Simulation summary

We ran HSE06 ΔSCF on r2SCAN+rVV10 geometries on an N atom (bonded to 2 C and Si, and to Si of the surface) of intact adsorbed SiMe2(NMe2)2 on dried amorphous SiO2, with strained, exposed Si and 1.4 free OH per nm² (coverage 0.69 per nm²) (remark: its lab check passed, but had no case like this; one small patch, and a learned potential made the glass; the surface is metastable, as it has a lower form) and found that its N 1s core-level binding energy (CLBE, from the surface's pre-adsorption vacuum level, aligned to one measured peak) is 406.15 eV.

When an N atom (bonded to 2 C and Ti) of intact adsorbed Ti(NMe2)4 on clean (0001) surface of ruthenium (θ = 0.99 nm⁻²) is calculated with PBEsol ΔSCF on r2SCAN+rVV10 geometries (remark: its lab check passed, but had no case like this; the hole is probably overscreened in this small cell; a charge-transfer final state, so the main line may lie higher), the N 1s XPS peak position on a Fermi-referenced binding-energy scale calibrated with one measured line is 397.91 eV.

We ran HSE06 ΔSCF on r2SCAN+rVV10 geometries on a surface N atom (bonded to 2 H and Si, and to Ga of the adsorbate; donating an H bond to N; level with the adsorbate-free surface's top heavy atom) beside the adsorbed product of the step N-GaMe2* + NH3 → N-GaMe(NH2)* + CH4 (earlier: GaMe3 binds at N-H and loses Me as CH4) on β-Si3N4(0001) termination carrying 6.0 NH2 + 6.0 NH per nm² (θ = 0.67 nm⁻²) (remark: its lab check passed, but had no case like this; the product may have lower forms) and found that its N 1s core-level binding energy (CLBE, from the surface's pre-adsorption vacuum level, aligned to one measured peak) is 403.07 eV and its ΔBE(N 1s) vs. the substrate peak is 2.63 eV.

We ran r2SCAN ΔSCF on r2SCAN+rVV10 geometries on an N atom (in C4H12HfN2; bonded to 2 C and Hf) of the adsorbed product of the step O-H* + O-Hf(NMe2)3* → (O)2Hf(NMe2)2* + HNMe2 (earlier: Hf(NMe2)4 binds at O-H and loses NMe2 as HNMe2) on hydroxyl-covered monoclinic HfO2(-111) with OH densities of 2.3 nm⁻² (terminal) and 2.3 nm⁻² (bridging) (θ = 0.76 nm⁻²) (remark: its lab check passed, but had no case like this; the product may have lower forms) and found that its N 1s core-level binding energy (CLBE, from the surface's pre-adsorption vacuum level, aligned to one measured peak) is 402.62 eV.

When a surface N atom (bonded to 3 Ta, and to Si of the adsorbate; 0.8 Å above the adsorbate-free surface's top heavy atom) beside reacted SiH3(NiPr2) (split into C6H16NSi (on N and Ta) and H (on Ta)) on TaN(100) (cubic, clean, distorted) (θ = 0.65 nm⁻²) is calculated with r2SCAN ΔSCF on r2SCAN+rVV10 geometries (remark: its lab check passed, but had no case like this; the thin slab distorts; the surface is metastable, as it has a lower form; the slab is probably too thin, so it may be 0.4 eV off; other products may be lower), the N 1s XPS peak position on a Fermi-referenced binding-energy scale calibrated with one measured line is 396.70 eV, the ΔBE(N 1s) vs. the substrate peak is -1.73 eV, the initial-state contribution to the N 1s core-level shift relative to the substrate peak is -1.87 eV and the ΔBE_final(N 1s) vs. substrate peak is 0.14 eV.

When the mean line of the regular N atoms inside the amorphous Si3N4 in a stack of GaN(1-100) with an overlayer of Si3N4 is calculated with HSE06 ΔSCF (remark: one small model of the interface; includes this model's interface dipole), the binding energy E_b of nitrogen 1s electrons from the top of the GaN valence band, anchored to one experimental line is 394.93 eV.

When an N atom (bonded to 2 H and C, and to Al of the surface) of intact adsorbed aniline on a-Al2O3 (7.2 OH/nm²) (θ = 0.90 nm⁻²) is calculated with HSE06 ΔSCF on r2SCAN+rVV10 geometries (remark: one small patch, and a learned potential made the glass; the surface is metastable, as it has a lower form), the N 1s core-level binding energy (CLBE, from the surface's pre-adsorption vacuum level, aligned to one measured peak) is 406.22 eV.

We ran PBEsol ΔSCF on r2SCAN+rVV10 geometries on an N atom (bonded to 2 C and Ta; accepting an H bond from O; one of 2 alike) of intact adsorbed Ta(NMe2)5 on a-InGaZnO4 (6.9 OH/nm²) (θ = 0.86 nm⁻²) (remark: its lab check passed, but had no case like this; one small patch, and a learned potential made the glass; the surface is metastable, as it has a lower form; at best metastable, as a reacted form is lower) and found that its N 1s core-level binding energy (CLBE, from the surface's pre-adsorption vacuum level, aligned to one measured peak) is 402.97 eV.

When an N atom (in H7NSi3; bonded to 3 Si, and to Si of the surface) of reacted trisilylamine (split into H7NSi3 (on Ni and Si), H (on Si) and H (on Ni)) on bare NiSi(010), in the setting Pnma, whose b is the shortest axis (coverage 0.89 per nm²) is calculated with r2SCAN ΔSCF on r2SCAN+rVV10 geometries (remark: its lab check passed, but had no case like this; the thin slab distorts; the surface is metastable, as it has a lower form; other products may be lower), the N 1s XPS peak position on a Fermi-referenced binding-energy scale calibrated with one measured line is 398.41 eV.

We ran r2SCAN ΔSCF on r2SCAN+rVV10 geometries on an N atom (bonded to 3 Si of the surface) of reacted NF3 (split into N (on Si) and 3 × F (on Si)) on dimerized Si(100) (2×1) fully covered by OH/H pairs, one per dimer, with the OH groups in line along one side of the row (θ = 0.85 nm⁻²) (remark: other products may be lower) and found that its N 1s core-level binding energy (CLBE, from the surface's pre-adsorption vacuum level, aligned to one measured peak) is 401.48 eV.

When a surface N atom (bonded to 3 Al, and to B of the adsorbate; level with the adsorbate-free surface's top heavy atom) beside reacted BCl3 (split into BCl2 (on Al and N) and Cl (on Al)) on clean AlN(10-10) (θ = 1.08 nm⁻²) is calculated with HSE06 ΔSCF on r2SCAN+rVV10 geometries (remark: its lab check passed, but had no case like this; other products may be lower), the N 1s core-level binding energy (CLBE, from the surface's pre-adsorption vacuum level, aligned to one measured peak) is 402.93 eV and the ΔBE(N 1s) vs. the substrate peak is 1.81 eV.

When an N atom (bonded to H and 2 C) of gaseous N,N'-diisopropylacetamidine (HiPr-amd) (in the isolated-molecule limit) is calculated with RPBE ΔSCF on r2SCAN+rVV10 geometries, the N 1s ionization potential (IP, relative to vacuum, aligned to one experimental line) is 404.63 eV and the XPS chemical shift of N 1s vs. N bonded to 3 H in NH3(g) is -0.89 eV.